First-principles data

With r2SCAN with spin–orbit coupling, we obtain for n-type carriers in triclinic Ag₂Mo₂O₇ a thermopower at 600 K for a doping level of 1e+18 cm⁻³ of -746 μV K⁻¹, a thermopower at 600 K for a doping level of 1e+19 cm⁻³ of -547 μV K⁻¹, a thermopower at 600 K for a doping level of 1e+20 cm⁻³ of -350 μV K⁻¹ and a thermopower at 600 K for a doping level of 1e+21 cm⁻³ of -161 μV K⁻¹.

Calculations on Mg₃SeS₂ (Cc) (evaluated at temperature T = 300 K) with r²SCAN yield a phonon frequency below which 50% of the heat is carried of 54 cm⁻¹ and a phonon frequency below which 90% of the heat is carried of 143 cm⁻¹.